DFT results

(110) face of bare molybdenum, ordered monolayer of the carboxylic acid C8H8O2 (R-COOH → RCOO* + ½ H2, R = benzyl), areal density 4.09 nm⁻², 2-molecule supercell; r2SCAN+rVV10 on rev-vdW-DF2 geometries (remark: not checked against measurements); Φ_bare 4.77 eV
(110) face of bare tantalum, ordered monolayer of the alkyne C12H5F17 (R-C≡CH → RCC* + ½ H2, R = 1H,1H,2H,2H-perfluorodecyl), areal density 2.61 nm⁻², 1-molecule supercell; optB88-vdW on rev-vdW-DF2 geometries (remark: not checked against measurements; noisy by about 0.05 eV); Φ_bare 4.99 eV
(111) face of bare nickel, ordered monolayer of the thiol C10H5F17S (R-SH → RS* + ½ H2, R = 1H,1H,2H,2H-perfluorodecyl), areal density 3.21 nm⁻², 1-molecule supercell; optB88-vdW on rev-vdW-DF2 geometries (remark: not checked against measurements; noisy by about 0.05 eV); Φ_bare 5.38 eV
clean RuAl(110) surface, ordered monolayer of the thiol C12H26S (R-SH → RS* + ½ H2, R = dodecyl), areal density 3.99 nm⁻², 1-molecule supercell; optB88-vdW on rev-vdW-DF2 geometries (remark: not checked against measurements; r2SCAN+rVV10's magnetism here may be an artefact; noisy by about 0.05 eV); Φ_bare 4.92 eV
bare Au(111), ordered monolayer of the alkyne C6H10 (R-C≡CH → RCC* + ½ H2, R = butyl), 5.49 molecules per nm², 2 per cell; optB88-vdW on rev-vdW-DF2 geometries (remark: not checked against measurements; noisy by about 0.05 eV; without the herringbone reconstruction); Φ_bare 5.49 eV
bare Al(111), ordered monolayer of the thiol C11H25NS (R-SH → RS* + ½ H2, R = 11-aminoundecyl), 4.84 molecules per nm², 1 per cell; BEEF-vdW on rev-vdW-DF2 geometries (remark: not checked against measurements); Φ_bare 4.32 eV
(110) face of bare copper, ordered monolayer of the carboxylic acid C11H5F17O2 (R-COOH → RCOO* + ½ H2, R = 1H,1H,2H,2H-perfluorodecyl), areal density 3.72 nm⁻², 2-molecule supercell; r2SCAN+rVV10 on rev-vdW-DF2 geometries (remark: not checked against measurements); Φ_bare 4.55 eV
(111) face of bare iridium, ordered monolayer of the carboxylic acid C7H5F9O2 (R-COOH → RCOO* + ½ H2, R = 1H,1H,2H,2H-perfluorohexyl), areal density 3.14 nm⁻², 2-molecule supercell; optB88-vdW on rev-vdW-DF2 geometries (remark: not checked against measurements; noisy by about 0.05 eV); Φ_bare 5.77 eV
(0001) face of bare rhenium, ordered monolayer of the amine C10H6F17N (R-NH2 → RNH2*, R = 1H,1H,2H,2H-perfluorodecyl), areal density 3.05 nm⁻², 1-molecule supercell; optB88-vdW on rev-vdW-DF2 geometries (remark: not checked against measurements; noisy by about 0.05 eV); Φ_bare 5.25 eV
clean RuO2(110) surface, ordered monolayer of the carboxylic acid C9H18O2 (R-COOH → RCOO* + H*, R = octyl, H* on a surface anion), areal density 2.55 nm⁻², 1-molecule supercell; r2SCAN+rVV10 on rev-vdW-DF2 geometries (remark: not checked against measurements; r2SCAN+rVV10's magnetism here may be an artefact); Φ_bare 5.61 eV
clean TiC(100) surface, ordered monolayer of the thiol C12H26S (R-SH → RS* + ½ H2, R = dodecyl), areal density 4.29 nm⁻², 2-molecule supercell; optB88-vdW on rev-vdW-DF2 geometries (remark: not checked against measurements; noisy by about 0.05 eV); Φ_bare 4.70 eV
(111) face of bare silver, ordered monolayer of the phosphonic acid C12H24F3O3P (R-PO(OH)2 → RPO3H* + ½ H2, R = 12,12,12-trifluorododecyl), areal density 4.63 nm⁻², 1-molecule supercell; optB88-vdW on rev-vdW-DF2 geometries (remark: not checked against measurements; noisy by about 0.05 eV); Φ_bare 4.80 eV
(111) face of bare rhodium, ordered monolayer of the thiol C12H10S (R-SH → RS* + ½ H2, R = biphenyl-4-yl), areal density 4.02 nm⁻², 2-molecule supercell; optB88-vdW on rev-vdW-DF2 geometries (remark: not checked against measurements; noisy by about 0.05 eV); Φ_bare 5.45 eV
(111) face of bare palladium, ordered monolayer of the amine C18H39N (R-NH2 → RNH2*, R = octadecyl), areal density 3.81 nm⁻², 1-molecule supercell; optB88-vdW on rev-vdW-DF2 geometries (remark: not checked against measurements; r2SCAN+rVV10's magnetism here may be an artefact; noisy by about 0.05 eV); Φ_bare 5.59 eV